First-principles data

Q: What does DD-RSH-CAM give for K2PbI4 in Imma, orthorhombic?
A: The theoretical band gap is 2.3 eV.

Q: What does WC give for Ti4PbSiN2 in P-6m2, hexagonal?
A: The theoretical band gap is 0.0 eV.

Task: estimate the HSE result for Rb2CuAgHfTe4 in C222 (at 1 GPa).
Answer: theoretical band gap 2.1 eV

Q: What does HSE give for Mg5ZnS4Te2 in P3m1?
A: The theoretical band gap is 1.7 eV.